Computed values

Lu2NiO5 in C2/m was studied in r2SCAN+U, where its density equals 8.91 g/cm³ and its energy above competing phases equals 336 meV/atom.
FFeMoO4 in C2/c was studied in DFT (r2SCAN), where its density equals 3.65 g/cm³, its energy above competing phases equals 7 meV/atom and its cohesive energy equals 5.30 eV/atom.
Within DFT (r2SCAN), ScIrH3 in Cmcm is found to have a density of 9.02 g/cm³, an energy above competing phases of -150 meV/atom, a cohesive energy of 4.28 eV/atom and a states at Fermi level of 0.10 per eV per atom.
Within r2SCAN+rVV10, HfPS6Sb in P2_1/c is found to have a density of 3.98 g/cm³, an energy above competing phases of 48 meV/atom and a cohesive energy of 4.26 eV/atom.
Nb4O5 in P4_2/nmc was studied in DFT (r2SCAN), where its density equals 7.02 g/cm³, its energy above competing phases equals 14 meV/atom and its cohesive energy equals 6.85 eV/atom.
AlBiO3 in Pbam was studied in optB86b-vdW, where its density equals 8.57 g/cm³ and its energy above competing phases equals 26 meV/atom. In the lab, AlBiO3 (perovskite, R3c) shows a density of 8.201 g/cm³ (from unit-cell volume).
GeMnO6Te in P2_1/c was studied in r2SCAN+U+rVV10, where its density equals 5.86 g/cm³, its energy above competing phases equals 104 meV/atom and its states at Fermi level equals 0.05 per eV per atom.
Within DFT (r2SCAN), Ca3GaLaSb4 in C2/m is found to have a density of 4.84 g/cm³, an energy above competing phases of 52 meV/atom, a cohesive energy of 3.64 eV/atom and a states at Fermi level of 0.03 per eV per atom.
IrMoO5 in Cc was studied in r2SCAN+rVV10, where its density equals 7.76 g/cm³, its energy above competing phases equals 45 meV/atom, its cohesive energy equals 5.55 eV/atom and its states at Fermi level equals 0.26 per eV per atom.
S4SiV2 in Fd-3m was studied in DFT (r2SCAN), where its density equals 3.48 g/cm³, its energy above competing phases equals 67 meV/atom and its cohesive energy equals 4.72 eV/atom.
Ag2HfO5Si in P2_12_12_1 was studied in DFT (r2SCAN), where its density equals 7.32 g/cm³, its energy above competing phases equals 41 meV/atom and its cohesive energy equals 5.75 eV/atom.
Mn2NaO3 in P-31m was studied in r2SCAN+U, where its density equals 4.30 g/cm³ and its energy above competing phases equals 113 meV/atom.
GeMoO4 in P2_13 was studied in DFT (r2SCAN), where its density equals 4.02 g/cm³, its energy above competing phases equals 177 meV/atom and its cohesive energy equals 5.27 eV/atom.
Within DFT (r2SCAN), GaN5Zr3 in P2_1/c is found to have a density of 5.74 g/cm³ and a cohesive energy of 6.26 eV/atom.
Within r2SCAN+rVV10, As4In5P in I4/m is found to have a density of 6.77 g/cm³, an energy above competing phases of 207 meV/atom, a cohesive energy of 3.05 eV/atom and a states at Fermi level of 0.54 per eV per atom.
Within r2SCAN+rVV10, AgF3Ge in P3 is found to have a density of 5.64 g/cm³, an energy above competing phases of 41 meV/atom, a cohesive energy of 3.92 eV/atom and a states at Fermi level of 0.05 per eV per atom.
Within r2SCAN+U, CoV2O4 in I41/amd is found to have a density of 4.99 g/cm³ and an energy above competing phases of -51 meV/atom. In the lab, CoV2O4 (spinel, Fd-3m) shows a density of 5.02 g/cm³ (X-ray density).
C2Ca2GaN5 in Pm was studied in DFT (r2SCAN), where its density equals 3.04 g/cm³, its energy above competing phases equals 121 meV/atom and its cohesive energy equals 5.45 eV/atom.
Within DFT (r2SCAN), LuCoC in P4/nmm is found to have a density of 9.88 g/cm³, an energy above competing phases of 222 meV/atom, a cohesive energy of 5.73 eV/atom and a states at Fermi level of 0.40 per eV per atom.
ZnGa2As2 in P63/mmc was studied in r2SCAN+rVV10, where its density equals 5.66 g/cm³, its energy above competing phases equals 315 meV/atom, its cohesive energy equals 2.81 eV/atom and its states at Fermi level equals 0.28 per eV per atom.
Within DFT (r2SCAN), platinum(III) oxide (Pt2O3) in Ama2 is found to have a density of 11.25 g/cm³, a cohesive energy of 4.43 eV/atom and a states at Fermi level of 0.469 per eV per atom.
Fe6Sc3Si2Y in P3m1 was studied in DFT (r2SCAN), where its density equals 5.66 g/cm³, its energy above competing phases equals 37 meV/atom, its cohesive energy equals 4.84 eV/atom and its states at Fermi level equals 0.16 per eV per atom.
Cs2MgTe2 in Ibam was studied in r2SCAN+rVV10, where its density equals 4.10 g/cm³, its energy above competing phases equals -32 meV/atom and its cohesive energy equals 2.97 eV/atom.
Within r2SCAN+U, BaLaMnF7 in P-1 is found to have a density of 5.17 g/cm³ and an energy above competing phases of 15 meV/atom.
Within DFT (r2SCAN), Cd2O5Sc2 in C2/m is found to have a density of 5.59 g/cm³, an energy above competing phases of 69 meV/atom and a cohesive energy of 5.34 eV/atom.
AgAu5Se3 in C2/c was studied in r2SCAN+rVV10, where its density equals 11.53 g/cm³, its energy above competing phases equals 45 meV/atom, its cohesive energy equals 3.41 eV/atom and its states at Fermi level equals 0.01 per eV per atom.
La3Ru2In3 in C2/m was studied in DFT (r2SCAN), where its density equals 7.75 g/cm³, its energy above competing phases equals -36 meV/atom, its cohesive energy equals 4.49 eV/atom and its states at Fermi level equals 0.48 per eV per atom.
Within DFT (r2SCAN), BaFe2N4Ni2 in Cmmm is found to have a density of 4.89 g/cm³, an energy above competing phases of 233 meV/atom, a cohesive energy of 4.54 eV/atom and a states at Fermi level of 0.33 per eV per atom.
Cu5FeSc6O13 in P-6m2 was studied in r2SCAN+U, where its density equals 4.52 g/cm³ and its energy above competing phases equals 13 meV/atom.
Bi2O4V in P1 was studied in r2SCAN+U+rVV10, where its density equals 7.76 g/cm³, its energy above competing phases equals 60 meV/atom and its states at Fermi level equals 0.05 per eV per atom.
HfO5Ti2 in C2/m was studied in r2SCAN+U, where its density equals 6.02 g/cm³ and its energy above competing phases equals 76 meV/atom.
C2GaMo3 in Pmm2 was studied in DFT (r2SCAN), where its density equals 8.71 g/cm³, its energy above competing phases equals 166 meV/atom, its cohesive energy equals 5.83 eV/atom and its states at Fermi level equals 0.41 per eV per atom.